Computed values

crystal, space group, system, functional, remark, result
TiIrZnAl, F-43m, -, DFT (r2SCAN), -, lattice constant a 6.120 Å; density 9.635 g/cm³; mean distance to the nearest neighbour 2.650 Å; shortest distance from Al to its first shell of neighbours 2.650 Å; longest distance from Al to its first shell of neighbours 2.650 Å
orthorhombic Sc4BiAs2Te, "Cmmm, #65", -, DFT (PBEsol), -, volume 22.6 Å³/atom
tetragonal CSi2, "I41/amd, #141", -, PET-MAD-S 1.6 (machine-learned potential), -, volume 12.7 Å³/atom
orthorhombic TaCoNi, "Imma, #74", -, SevenNet-l3i5 (machine-learned potential), -, elastic Debye temperature 355.4 K
trigonal MgZn3Se3Te, "P3m1, #156", -, mBJ, -, mean electron effective mass 0.21 m_e
Hf2Se2TeS, Pm, -, r2SCAN+D3(BJ), -, volume 26.4 Å³/atom
orthorhombic TaRuNiCu, "Pmmm, #47", "(001) biaxial strain, ε = -0.8%", PET-OMat-S (machine-learned potential), without LO-TO splitting, highest zone-center phonon frequency 253 cm-1
AuCuAl2Se4, I-4, +2.25% shear strain between [100] and [001], SevenNet-0 (machine-learned potential), -, lowest optical phonon at the zone centre (negative if imaginary) 18.90 cm⁻¹
monoclinic Ag2Ga2S3Te, "C2, #5", "(001) biaxial strain, ε = +1.5%", hybrid DFT (HSE06), -, longest distance from Te to its first shell of neighbours 2.782 Å; strain normal to the (001) plane -1.574 %
monoclinic KICl, "Cm, #8", -, HISS, -, volume 42.1 Å³/atom
tetragonal La2Ni3P4, "P-4m2, #115", -, DFT (r2SCAN), -, resistivity from phonons at 300 K (in the basal plane) 42.27 μΩ cm; resistivity from phonons at 300 K (along c) 65.11 μΩ cm; electron-phonon coupling constant λ 0.458; electrons' mean free path at 300 K 5.339 nm
Ca2Rh3Mg, R-3m, -, DFT (r2SCAN), -, formation energy -0.42 eV/atom